Computed values

CuV2O6 [P-1], (011) surface plane | DFT (r2SCAN) (remark: perhaps lowered by a distortion) | surface energy per unit area: 0.49 J/m²
Sr2CrSbO6 [C2/m], (11-1) surface plane | r2SCAN+U (remark: perhaps lowered by a distortion) | surface energy per unit area: 1.48 J/m²
SrMg2P2 [P-3m1], (0001) surface plane | DFT (r2SCAN) | surface energy per unit area: 0.78 J/m²
ordered CdGeSb1.5P0.5 [C2], (001) surface plane | r2SCAN+rVV10 (remark: may be polar) | surface energy per unit area: 0.65 J/m²
Pr4FeSn8 [Pmm2], (112) surface plane | DFT (r2SCAN) | surface energy per unit area: 0.88 J/m²
HgAl2O(BO3)2 [R32], (0001) surface | DFT (r2SCAN) | surface energy per unit area: 0.73 J/m²
α'-Sr2SiO4 [Pnma], (011) surface | DFT (r2SCAN) | surface energy per unit area: 0.94 J/m²
cementite (Fe3C) [Pnma], (110) surface plane | DFT (r2SCAN) | surface energy per unit area: 2.26 J/m²
Ni3Sn4 [C2/m], (510) surface plane, spin polarisation off | DFT-PBEsol | surface energy per unit area: 1.15 J/m²
A-site-ordered perovskite EuCu3Fe4O12, (301) surface plane | DFT (r2SCAN) | surface energy per unit area: 1.38 J/m²
P [C2/m], (310) surface plane | r2SCAN+D4 | surface energy per unit area: 0.13 J/m²
TiVO3 [R3c], (11-23) surface plane | DFT (r2SCAN) | surface energy per unit area: 1.63 J/m²